Compound & Case & Functional & Remark & Result \\
\hline
amorphous ternary oxide containing indium and gallium in a mole ratio of 1 to 5 & Ga atom (bonded to 4 O at 1.86 to 1.90 Å), defect-free, quenched sample 7 & r²SCAN & such values missed their lab check; a learned potential made the glass & ⁷¹Ga C_Q 18.2 MHz; quadrupole asymmetry parameter η 0.34 \\
a-In–Ga–Zn–O with cation ratio In:Ga:Zn = 1:3:6 & Ga atom (bonded to 4 O and 1 H; to 4 O without the defect; 1.89 Å from the defect) at interstitial H (charge -1; as H on metal; nearest metals Zn at 1.7 Å, Ga at 1.9 Å, Ga at 2.8 Å, In at 2.8 Å and Zn at 2.9 Å) & LAK on r2SCAN geometries & such values missed their lab check; a learned potential made the glass; usually not the lowest form at this charge & ⁷¹Ga C_Q 17.4 MHz \\